Q: What does r²SCAN give for InGa2AlN2P2 in #6?
A: The mean Ga–neighbor distance (4 nearest neighbors) is 2.183 Å and the mean In–neighbor distance (4 nearest neighbors) is 2.326 Å.

Q: What does HSE give for Cu2AlGaI8 in #5?
A: The mean Ga–neighbor distance (4 nearest neighbors) is 2.575 Å and the mean Al–neighbor distance (4 nearest neighbors) is 2.556 Å.

Task: estimate the HSE06+D3 result for In2AlGaSSe3 in #8.
Answer: mean Ga–neighbor distance (4 nearest neighbors) 2.486 Å and mean Al–neighbor distance (4 nearest neighbors) 2.436 Å

Q: What does HSE give for ZnCdGa4O8 in C2/m?
A: The mean Ga–neighbor distance (4 nearest neighbors) is 1.940 Å.

Q: What does HSE give for Ag2InGaSSe3 in #1?
A: The mean Ga–neighbor distance (4 nearest neighbors) is 2.393 Å.

Q: What does HSE give for InGa4PAs4 in #8?
A: The mean Ga–neighbor distance (4 nearest neighbors) is 2.452 Å.

Task: estimate the r²SCAN result for potassium thiogallate (KGaS2) in #15.
Answer: mean Ga–neighbor distance (4 nearest neighbors) 2.292 Å

Task: estimate the r²SCAN result for Al3GaGeO8 in #8.
Answer: mean Ga–neighbor distance (4 nearest neighbors) 1.943 Å and mean Al–neighbor distance (4 nearest neighbors) 1.809 Å